DFT results

When Ru3Ir2Co (P-3m1, #164) is calculated with LDA, the magnetic moment per atom is 0.19 μ_B/atom.

When Cu6SbAsSe8 (Amm2, #38) is calculated with PET-OMat-S (machine-learned potential), the max. Γ phonon freq. (computed cell) is 209.9 cm-1 and the mixing energy relative to Cu3AsSe4 and Cu3SbSe4 in the Pmm2 structure is 1.403 meV per atom.

We ran HSE on a (100)-oriented surface of ordered Ga0.4Al0.6Sb (I-4m2, #119) (4.3 Å thick film) and found that its mean nearest-neighbour (NN) spacing is 2.610 Å, its extent of the slab's atomic coordinates along the surface normal is 3.325 Å and its minimum interatomic distance is 2.605 Å.

When Sr6HfO8 (Fm-3m, #225) is calculated with SCAN+rVV10 (remark: doubtful: it includes the strain energy of another functional's geometry), the E_form is -3.29 eV atom⁻¹.

We ran r2SCAN+SOC on hafnium-site yttrium in Hf2Cr3Si (P6_3/mmc, #194) (doped with 8.33% yttrium) and found that its DOS within ~0.4 eV of EF is 0.896 states/eV per atom.

We ran r²SCAN on Mg3Zn5S5Te3 (P3m1, #156) and found that its a-axis lattice constant is 4.082 Å and its c lattice constant is 26.77 Å.

We ran GGA-PBEsol on germanium-site indium in Ti2Ge (I4/mcm, #140) (1/8 substitution) and found that its DOS within ~0.4 eV of EF is 0.755 states/eV per atom.

When W substituting for Bi in Cu3BiSe4 (I-42m) (1 in 4) is calculated with HSE, the substitution energy is -0.05 eV.

When a (001)-oriented surface of Zr3Au2Zn4 (C2/m, #12) (21.0 Å thick film) is calculated with GGA-PBEsol, the surface energy is 1.52 J m-2.

When a (110)-oriented surface of Zn2SnSiN4 (Pmn2_1, #31) (8.4 Å thick film) is calculated with HSE, the mean nearest-neighbour (NN) spacing is 1.825 Å, the extent of the slab's atomic coordinates along the surface normal is 7.399 Å and the minimum interatomic distance is 1.665 Å.

We ran r²SCAN on PtRh5Al6 (Cmmm, #65) (remark: doubtful: it includes the strain energy of another functional's geometry) and found that its E_form is -1.14 eV atom⁻¹.

We ran r²SCAN on a (110)-oriented surface of MgMnRhPt (F-43m, #216) (8.6 Å thick film) and found that its magnetic moment per atom is 1.18 μ_B/atom.

When a neutral barium-on-zinc antisite in Ba3ZnO4 (R-3c, #167) (32-atom supercell, referenced to the pure elements) is calculated with optB88-vdW (remark: doubtful: it includes the strain energy of another functional's geometry), the formation energy is 0.15 eV.

When Ir4NbSn7 (Amm2, #38) (intermediate pair) is calculated with r²SCAN, the DOS within ~0.4 eV of EF is 0.362 states/eV per atom.

When Y6CoNiTe2 (Pm) is calculated with r²SCAN, the mean atomic volume is 26.0 Å3/atom.

When GeTiSe3 (R-3, #148) is calculated with r²SCAN, the magnetic moment per atom is 0.06 μ_B/atom.